Calculated properties

## TaSe₇F₄₈ (R3̄), (0001) surface
r²SCAN+rVV10 results
surface energy: 0.09 J/m²

## Pd₅Bi₂ (C2/m)
r²SCAN results
shear modulus: 29 GPa
Young's modulus: 80 GPa